Calculated properties

DFT-PBEsol predicts that an ultrathin sheet of HfZrSe4 (+2.4% uniaxial strain in its plane, at right angles to a shortest lattice vector, other dimensions held) (remark: doubtful) has a mean electron effective mass of 0.31 m_e.